1. CaGePd (Imm2, #44): r²SCAN magnetic moment 0.00 μB/atom
2. Ra2Mn2Sb2O (P63/mmc): r2SCAN+rVV10 magnetic moment 0.00 μB/atom
3. tetragonal AgPN2 (I-42d): r2SCAN+rVV10 magnetic moment 0.00 μB/atom
4. M-type LuTaO4 (C2/c): r²SCAN magnetic moment 0.00 μB/atom
5. Cr$_{2}$MgSe$_{4}$ (C2/m, #12): r²SCAN (remark: the magnetic order is undecided) magnetic moment 0.86 μB/atom
6. Zr4Co2In3Sn2 (P2/m): r²SCAN magnetic moment 0.00 μB/atom
7. Al2GeS (I-42d): r2SCANh magnetic moment 0.00 μB/atom
8. CuHfInPd (F-43m, #216): r2SCAN+rVV10 magnetic moment 0.00 μB/atom
9. LaNi2Al3 (Cmcm): r²SCAN magnetic moment 0.00 μB/atom
10. MgTi4O8 (F-43m): PBEsol magnetic moment 0.00 μB/atom
11. ordered Mg$_{0.4}$Cd$_{0.6}$Te$_{0.2}$S$_{0.8}$ (I-4m2, #119): r2SCAN+rVV10 magnetic moment 0.00 μB/atom
12. Cu$_{2}$Se$_{3}$SiTeZn (Cm, #8): r2SCAN+rVV10 magnetic moment 0.00 μB/atom
13. Ca$_{2}$IrLa (Pnma, #62): vdW-DF-cx magnetic moment 0.00 μB/atom
14. SrPrIr4 (F-43m): r²SCAN (remark: 4f moments left out) magnetic moment 0.00 μB/atom
15. C$_{4}$InV$_{8}$ (C2/m, #12): r²SCAN magnetic moment 0.00 μB/atom
16. BaBiLaO$_{6}$Sr (P-1, #2): r2SCAN+rVV10 magnetic moment 0.00 μB/atom
17. Ag2SnTe2Se (Cc): r²SCAN magnetic moment 0.00 μB/atom
18. AuPd$_{2}$Te$_{6}$ (C2/m, #12): rev-vdW-DF2 magnetic moment 0.00 μB/atom
19. Al$_{2}$GaP$_{3}$ (Cc, #9): HSE06+D3 magnetic moment 0.00 μB/atom
20. S$_{3}$SbSc (Pnma, #62): r2SCAN+rVV10 magnetic moment 0.00 μB/atom
21. Li2NiW2O8 (P-1): r2SCAN+U magnetic moment 0.00 μB/atom
22. CdSiTe$_{4}$Tl$_{2}$ (I-42m, #121): r2SCAN+rVV10 magnetic moment 0.00 μB/atom
23. Nb$_{2}$O$_{8}$ZnZr (P2, #3): HSE06 magnetic moment 0.00 μB/atom
24. O$_{12}$Sc$_{6}$Te (R-3, #148): r²SCAN magnetic moment 0.00 μB/atom